Computed values

With r2SCAN, we obtain for Ir2ZrGe in Cmcm an occupation n_5d per Ir atom of 8.0, a DOS-weighted average of E − E_F over occupied Ir 5d states of -2.94 eV, an occupation n_4d per Zr atom of 3.0, a DOS-weighted average of E − E_F over occupied Zr 4d states of -2.73 eV, an occupation n_4s per Ge atom of 1.4 and a DOS-weighted average of E − E_F over occupied Ge 4s states of -9.98 eV. Calculations on Y2VPt3Si4 in P-4m2 with r2SCAN yield an occupation n_3p per Si atom of 3.0 and a DOS-weighted average of E − E_F over occupied Si 3p states of -3.95 eV.